DFT results

With PBEsol + Boltzmann transport with a constant mean free path, we obtain for Zr3O (space group P6_322) (r2SCAN structure) (remark: the same calculation in r2SCAN missed its lab check; a component's sign depends on the scattering that is assumed; so anisotropic that a polycrystal's value can lie far from the mean) a low-field Hall coefficient R0 for H ∥ a at T = 295 K of -0.958 ×10⁻¹⁰ m³/C, a RH (ordinary, B → 0, B ∥ c, T = 295 K, negative if electron-like) of 12.0 ×10⁻¹⁰ m³/C and a directional mean of the ordinary Hall coefficient for ωcτ ≪ 1 at 295 K (RH < 0 for electrons) of 3.35 ×10⁻¹⁰ m³/C. With r²SCAN + SOC + Boltzmann transport with a constant relaxation time, we obtain for T′-La2PdO4 (r2SCAN structure) (remark: the same calculation in r2SCAN missed its lab check on Hall coefficients for a constant mean free path; it has a gap, or nearly one, in some functional, so may be no metal; the mean Hall coefficient's sign depends on the scattering that is assumed; may not be converged; so anisotropic that a polycrystal's value can lie far from the mean; numerically unsure, as it hardly conducts in one direction) a low-field Hall coefficient R0 for H ∥ a at T = 295 K of -0.239 ×10⁻¹⁰ m³/C, a RH (ordinary, B → 0, B ∥ c, T = 295 K, negative if electron-like) of -35.7 ×10⁻¹⁰ m³/C and a directional mean of the ordinary Hall coefficient for ωcτ ≪ 1 at 295 K (RH < 0 for electrons) of -12.1 ×10⁻¹⁰ m³/C. Calculations on Ca2Zn3Sn6 (space group Cmcm) (r2SCAN structure, axes c < a < b) with r²SCAN + SOC + Boltzmann transport with a constant mean free path (remark: the same calculation in r2SCAN missed its lab check; the mean Hall coefficient's sign depends on the scattering that is assumed) yield a low-field Hall coefficient R0 for H ∥ a at T = 295 K of 1.71 ×10⁻¹⁰ m³/C, a low-field Hall coefficient R0 for H ∥ b at T = 295 K of -12.4 ×10⁻¹⁰ m³/C, a RH (ordinary, B → 0, B ∥ c, T = 295 K, negative if electron-like) of -11.2 ×10⁻¹⁰ m³/C and a directional mean of the ordinary Hall coefficient for ωcτ ≪ 1 at 295 K (RH < 0 for electrons) of -7.29 ×10⁻¹⁰ m³/C. Calculations on Pt2CuAl (space group P4/mmm) with RPBE + Boltzmann transport with electron-phonon scattering (remark: the same calculation in r2SCAN missed its lab check on Hall coefficients for a constant mean free path) yield a low-field Hall coefficient R0 for H ∥ a at T = 295 K of 4.20 ×10⁻¹⁰ m³/C, a RH (ordinary, B → 0, B ∥ c, T = 295 K, negative if electron-like) of 11.3 ×10⁻¹⁰ m³/C, a directional mean of the ordinary Hall coefficient for ωcτ ≪ 1 at 295 K (RH < 0 for electrons) of 6.57 ×10⁻¹⁰ m³/C and a 295 K Hall mobility calculated from directional means (phonon scattering only) of 52 cm²/(V s). Calculations on Pt3Ga7 (space group Im-3m) (r2SCAN structure) with r²SCAN + SOC + Boltzmann transport with a constant mean free path (remark: the same calculation in r2SCAN missed its lab check; the mean Hall coefficient's sign depends on the scattering that is assumed) yield an ordinary low-field Hall coefficient RH at 295 K (negative for electrons) of 2.58 ×10⁻¹⁰ m³/C. With r²SCAN + SOC + Boltzmann transport with a constant relaxation time, we obtain for IrGa2 (space group Cmcm) (r2SCAN structure, axes a < c < b) (remark: the same calculation in r2SCAN missed its lab check on Hall coefficients for a constant mean free path; the mean Hall coefficient's sign depends on the scattering that is assumed; so anisotropic that a polycrystal's value can lie far from the mean) a low-field Hall coefficient R0 for H ∥ a at T = 295 K of -7.21 ×10⁻¹⁰ m³/C, a low-field Hall coefficient R0 for H ∥ b at T = 295 K of 3.28 ×10⁻¹⁰ m³/C, a RH (ordinary, B → 0, B ∥ c, T = 295 K, negative if electron-like) of 2.59 ×10⁻¹⁰ m³/C and a directional mean of the ordinary Hall coefficient for ωcτ ≪ 1 at 295 K (RH < 0 for electrons) of -0.445 ×10⁻¹⁰ m³/C. With r²SCAN + Boltzmann transport with a constant mean free path, we obtain for AgCdSb (space group F-43m) (r2SCAN structure) (remark: this method missed its lab check; without dispersion, so weakly bound layers or chains may lie too far apart; the mean Hall coefficient's sign depends on the scattering that is assumed; the bands' parts of the mean Hall coefficient nearly cancel, so unequal scattering could change even its sign) an ordinary low-field Hall coefficient RH at 295 K (negative for electrons) of 0.798 ×10⁻¹⁰ m³/C. With r²SCAN + Boltzmann transport with a constant mean free path, we obtain for Pd5Cu5B2 (space group F-43m) (r2SCAN structure) (remark: this method missed its lab check; may not be converged; the bands' parts of the mean Hall coefficient nearly cancel, so unequal scattering could change even its sign) an ordinary low-field Hall coefficient RH at 295 K (negative for electrons) of -1.99 ×10⁻¹⁰ m³/C. Calculations on NbSiAs (space group P4/nmm) (r2SCAN structure) with LAK + Boltzmann transport with a constant mean free path (remark: the same calculation in r2SCAN missed its lab check; the mean Hall coefficient's sign depends on the scattering that is assumed) yield a low-field Hall coefficient R0 for H ∥ a at T = 295 K of -7.72 ×10⁻¹⁰ m³/C, a RH (ordinary, B → 0, B ∥ c, T = 295 K, negative if electron-like) of 14.5 ×10⁻¹⁰ m³/C and a directional mean of the ordinary Hall coefficient for ωcτ ≪ 1 at 295 K (RH < 0 for electrons) of -0.310 ×10⁻¹⁰ m³/C. Calculations on Hf5Sn4 (space group P6_3/mcm) (r2SCAN structure) with LAK + Boltzmann transport with a constant relaxation time (remark: the same calculation in r2SCAN missed its lab check on Hall coefficients for a constant mean free path; so anisotropic that a polycrystal's value can lie far from the mean) yield a low-field Hall coefficient R0 for H ∥ a at T = 295 K of 3.27 ×10⁻¹⁰ m³/C, a RH (ordinary, B → 0, B ∥ c, T = 295 K, negative if electron-like) of -0.805 ×10⁻¹⁰ m³/C and a directional mean of the ordinary Hall coefficient for ωcτ ≪ 1 at 295 K (RH < 0 for electrons) of 1.91 ×10⁻¹⁰ m³/C. Calculations on SrPdTl2 (space group Cmcm) (r2SCAN structure, axes a < c < b) with r²SCAN + Boltzmann transport with a constant relaxation time (remark: this method missed its lab check on Hall coefficients for a constant mean free path; a component's sign depends on the scattering that is assumed) yield a low-field Hall coefficient R0 for H ∥ a at T = 295 K of -1.41 ×10⁻¹⁰ m³/C, a low-field Hall coefficient R0 for H ∥ b at T = 295 K of 1.08 ×10⁻¹⁰ m³/C, a RH (ordinary, B → 0, B ∥ c, T = 295 K, negative if electron-like) of 0.192 ×10⁻¹⁰ m³/C and a directional mean of the ordinary Hall coefficient for ωcτ ≪ 1 at 295 K (RH < 0 for electrons) of -0.044 ×10⁻¹⁰ m³/C. Calculations on Nb3Si2 (space group P4/mbm) (r2SCAN structure) with LAK + Boltzmann transport with a constant relaxation time (remark: the same calculation in r2SCAN missed its lab check on Hall coefficients for a constant mean free path) yield a low-field Hall coefficient R0 for H ∥ a at T = 295 K of -4.34 ×10⁻¹⁰ m³/C, a RH (ordinary, B → 0, B ∥ c, T = 295 K, negative if electron-like) of -5.64 ×10⁻¹⁰ m³/C and a directional mean of the ordinary Hall coefficient for ωcτ ≪ 1 at 295 K (RH < 0 for electrons) of -4.78 ×10⁻¹⁰ m³/C. With r²SCAN + SOC + Boltzmann transport with a constant mean free path, we obtain for Ca2Os3B5 (space group C2) (r2SCAN structure, axes b < c < a) (remark: the same calculation in r2SCAN missed its lab check; the mean Hall coefficient's sign depends on the scattering that is assumed) a directional mean of the ordinary Hall coefficient for ωcτ ≪ 1 at 295 K (RH < 0 for electrons) of 0.254 ×10⁻¹⁰ m³/C. With HSE06 + Boltzmann transport with a constant mean free path, we obtain for Zr5Ir3 (space group P63/mcm) (r2SCAN structure) (remark: the same calculation in r2SCAN missed its lab check; so anisotropic that a polycrystal's value can lie far from the mean) a low-field Hall coefficient R0 for H ∥ a at T = 295 K of 0.734 ×10⁻¹⁰ m³/C, a RH (ordinary, B → 0, B ∥ c, T = 295 K, negative if electron-like) of -11.4 ×10⁻¹⁰ m³/C and a directional mean of the ordinary Hall coefficient for ωcτ ≪ 1 at 295 K (RH < 0 for electrons) of -3.31 ×10⁻¹⁰ m³/C. Calculations on Nb2CS MAX phase (space group P6_3/mmc) (r2SCAN structure) with r²SCAN + Boltzmann transport with a constant mean free path (remark: this method missed its lab check; a component's sign depends on the scattering that is assumed; the bands' parts of the mean Hall coefficient nearly cancel, so unequal scattering could change even its sign; so anisotropic that a polycrystal's value can lie far from the mean) yield a low-field Hall coefficient R0 for H ∥ a at T = 295 K of 0.768 ×10⁻¹⁰ m³/C, a RH (ordinary, B → 0, B ∥ c, T = 295 K, negative if electron-like) of -0.185 ×10⁻¹⁰ m³/C and a directional mean of the ordinary Hall coefficient for ωcτ ≪ 1 at 295 K (RH < 0 for electrons) of 0.450 ×10⁻¹⁰ m³/C. Calculations on Y3Os (space group Pnma) (r2SCAN structure, axes c < a < b) with HSE06 + Boltzmann transport with a constant relaxation time (remark: the same calculation in r2SCAN missed its lab check on Hall coefficients for a constant mean free path) yield a low-field Hall coefficient R0 for H ∥ a at T = 295 K of -1.03 ×10⁻¹⁰ m³/C, a low-field Hall coefficient R0 for H ∥ b at T = 295 K of -8.74 ×10⁻¹⁰ m³/C, a RH (ordinary, B → 0, B ∥ c, T = 295 K, negative if electron-like) of -2.42 ×10⁻¹⁰ m³/C and a directional mean of the ordinary Hall coefficient for ωcτ ≪ 1 at 295 K (RH < 0 for electrons) of -4.06 ×10⁻¹⁰ m³/C. With r²SCAN + Boltzmann transport with a constant mean free path, we obtain for NaAuGe (space group Imm2) (r2SCAN structure, axes a < b < c) (remark: this method missed its lab check; so anisotropic that a polycrystal's value can lie far from the mean) a low-field Hall coefficient R0 for H ∥ a at T = 295 K of 1.96 ×10⁻¹⁰ m³/C, a low-field Hall coefficient R0 for H ∥ b at T = 295 K of 2.23 ×10⁻¹⁰ m³/C, a RH (ordinary, B → 0, B ∥ c, T = 295 K, negative if electron-like) of 4.33 ×10⁻¹⁰ m³/C and a directional mean of the ordinary Hall coefficient for ωcτ ≪ 1 at 295 K (RH < 0 for electrons) of 2.84 ×10⁻¹⁰ m³/C. Calculations on SrGa2 (space group P6/mmm) with r²SCAN + Boltzmann transport with electron-phonon scattering (remark: this method missed its lab check on Hall coefficients for a constant mean free path; so anisotropic that a polycrystal's value can lie far from the mean) yield a low-field Hall coefficient R0 for H ∥ a at T = 295 K of -7.16 ×10⁻¹⁰ m³/C, a RH (ordinary, B → 0, B ∥ c, T = 295 K, negative if electron-like) of 12.0 ×10⁻¹⁰ m³/C and a directional mean of the ordinary Hall coefficient for ωcτ ≪ 1 at 295 K (RH < 0 for electrons) of -0.777 ×10⁻¹⁰ m³/C. With r²SCAN + SOC + Boltzmann transport with a constant relaxation time, we obtain for Pd5CdAs (space group P4/mmm) (r2SCAN structure) (remark: the same calculation in r2SCAN missed its lab check on Hall coefficients for a constant mean free path; a component's sign depends on the scattering that is assumed) a low-field Hall coefficient R0 for H ∥ a at T = 295 K of 1.53 ×10⁻¹⁰ m³/C, a RH (ordinary, B → 0, B ∥ c, T = 295 K, negative if electron-like) of -1.50 ×10⁻¹⁰ m³/C and a directional mean of the ordinary Hall coefficient for ωcτ ≪ 1 at 295 K (RH < 0 for electrons) of 0.524 ×10⁻¹⁰ m³/C. With LAK + Boltzmann transport with a constant mean free path, we obtain for BaPt (space group P6_3/mmc) (r2SCAN structure) (remark: the same calculation in r2SCAN missed its lab check; a component's sign depends on the scattering that is assumed) a low-field Hall coefficient R0 for H ∥ a at T = 295 K of -3.32 ×10⁻¹⁰ m³/C, a RH (ordinary, B → 0, B ∥ c, T = 295 K, negative if electron-like) of 10.9 ×10⁻¹⁰ m³/C and a directional mean of the ordinary Hall coefficient for ωcτ ≪ 1 at 295 K (RH < 0 for electrons) of 1.41 ×10⁻¹⁰ m³/C. Calculations on MoPt2Si3 (space group Pmc2_1) (r2SCAN structure, axes a < c < b) with LAK + Boltzmann transport with a constant relaxation time (remark: the same calculation in r2SCAN missed its lab check on Hall coefficients for a constant mean free path; so anisotropic that a polycrystal's value can lie far from the mean) yield a low-field Hall coefficient R0 for H ∥ a at T = 295 K of -6.41 ×10⁻¹⁰ m³/C, a low-field Hall coefficient R0 for H ∥ b at T = 295 K of 1.56 ×10⁻¹⁰ m³/C, a RH (ordinary, B → 0, B ∥ c, T = 295 K, negative if electron-like) of 1.78 ×10⁻¹⁰ m³/C and a directional mean of the ordinary Hall coefficient for ωcτ ≪ 1 at 295 K (RH < 0 for electrons) of -1.02 ×10⁻¹⁰ m³/C. With r²SCAN + Boltzmann transport with a constant relaxation time, we obtain for HfOsSi (space group Ima2) (r2SCAN structure, axes c < a < b) (remark: this method missed its lab check on Hall coefficients for a constant mean free path; so anisotropic that a polycrystal's value can lie far from the mean) a low-field Hall coefficient R0 for H ∥ a at T = 295 K of 6.06 ×10⁻¹⁰ m³/C, a low-field Hall coefficient R0 for H ∥ b at T = 295 K of 6.20 ×10⁻¹⁰ m³/C, a RH (ordinary, B → 0, B ∥ c, T = 295 K, negative if electron-like) of -1.56 ×10⁻¹⁰ m³/C and a directional mean of the ordinary Hall coefficient for ωcτ ≪ 1 at 295 K (RH < 0 for electrons) of 3.57 ×10⁻¹⁰ m³/C. Calculations on SrPtGe3 (space group I4mm) (r2SCAN structure) with HSE06 + Boltzmann transport with a constant mean free path (remark: the same calculation in r2SCAN missed its lab check) yield a low-field Hall coefficient R0 for H ∥ a at T = 295 K of 0.336 ×10⁻¹⁰ m³/C, a RH (ordinary, B → 0, B ∥ c, T = 295 K, negative if electron-like) of 4.59 ×10⁻¹⁰ m³/C and a directional mean of the ordinary Hall coefficient for ωcτ ≪ 1 at 295 K (RH < 0 for electrons) of 1.75 ×10⁻¹⁰ m³/C. Calculations on Zr5Al4 (space group P63/mcm) (r2SCAN structure) with LAK + Boltzmann transport with a constant mean free path (remark: the same calculation in r2SCAN missed its lab check; so anisotropic that a polycrystal's value can lie far from the mean) yield a low-field Hall coefficient R0 for H ∥ a at T = 295 K of -0.929 ×10⁻¹⁰ m³/C, a RH (ordinary, B → 0, B ∥ c, T = 295 K, negative if electron-like) of 12.2 ×10⁻¹⁰ m³/C and a directional mean of the ordinary Hall coefficient for ωcτ ≪ 1 at 295 K (RH < 0 for electrons) of 3.44 ×10⁻¹⁰ m³/C.